| Formula | Symmetry | System | Theory | Remark | Result |
|---|---|---|---|---|---|
| CoLaH6 | R-3m | Ba substituting for La, 1/4 substitution | PBEsol+SOC | - | net magnetic moment of the simulation cell (spin only) 0.959 μ_B; highest spin magnetic moment among all atomic sites 0.293 μ_B; highest atom-resolved orbital moment m_L in absolute value 0.003 μ_B |
| Ni4CaO8 | R-3m | B substituting for O (site 1 of 2), 1/16 substitution | r2SCAN+rVV10 | - | net magnetic moment of the simulation cell (spin only) 9 μ_B; highest spin magnetic moment among all atomic sites 1.659 μ_B |
| Mg3Zn4S2Se5 | R3m | As substituting for S (next to 4 Zn), 1 in 6 | r2SCAN+rVV10 | - | net magnetic moment of the simulation cell (spin only) 1 μ_B; highest spin magnetic moment among all atomic sites 0.331 μ_B |
| VFeO4 | I-4m2 | F substituting for O, 1/16 substitution | r2SCAN | doubtful: the moment doesn't fit the electron count, so bands are partly filled on this k-mesh | net magnetic moment of the simulation cell (spin only) 0.776 μ_B; highest spin magnetic moment among all atomic sites 3.765 μ_B |
| Fe2SrOSe2 | Pmmn | S substituting for Se, 1/8 substitution | PBEsol | not the ground state; doubtful: the moment doesn't fit the electron count, so bands are partly filled on this k-mesh | net magnetic moment of the simulation cell (spin only) 27 μ_B; highest spin magnetic moment among all atomic sites 2.844 μ_B |
| ilmenite NbLiO3 | - | Al substituting for Li, 1/8 substitution | PBEsol | - | net magnetic moment of the simulation cell (spin only) 2 μ_B; highest spin magnetic moment among all atomic sites 0.142 μ_B |
| WCo6Mn6Ge5 | P-62m | dopant pair: middle | BEEF-vdW | doubtful: the cell, or its vacuum, may be too small for this result | net magnetic moment of the simulation cell (spin only) 27.66 μ_B |
| Pb3TiSn2O9 | P3m1 | neutral Pb vacancy (site 1 of 3), 30-atom cell | MS1 | - | net magnetic moment of the simulation cell (spin only) 2 μ_B; highest spin magnetic moment among all atomic sites 0.193 μ_B |